Computed values

| Compound | Symmetry | System | Functional | Remark | Result |
|---|---|---|---|---|---|
| Zr₈Ir₅RhPd₂ | Cm | on the lattice of Zr8Ir5RhCo2 | DFT-HSE06 | - | calculated band gap E_g 0.00 eV |
| kesterite CdCu₂GeSe₄ | - | - | DFT-r2SCAN | - | ΔE_f -0.41 eV per atom |
| SiSe | Imma | - | rev-vdW-DF2 | - | mean atomic volume 26.4 Å^3/atom |
| W2VSnS8 | P3m1 | - | DFT-HSE06 | doubtful: it includes the strain energy of another functional's geometry | ΔE_f -0.51 eV per atom |
| Zr₂WCo₃AlGe₂ | Pm | - | HSE03 | - | net spin moment 0.43 μ_B/atom |
| SiAsS₃ | C2/m | - | rev-vdW-DF2 | - | strong-absorption onset (α = 10 μm⁻¹) 2.174 eV; reflectance (589 nm) 38.11 %; refractive index at a wavelength of 589 nm 4.199; optical constant k at λ = 589 nm 0.330; refractive index at a wavelength of 193 nm 1.550; optical constant k at λ = 193 nm 1.628 |
| GaTeS | P2₁/c | - | DFT (LDA) | - | calculated band gap E_g 0.00 eV |
| Sb₂AsS₂ | C2/m | +4.5% biaxial strain in the (100) plane | rVV10 | - | calculated lowest direct bandgap 0.347 eV |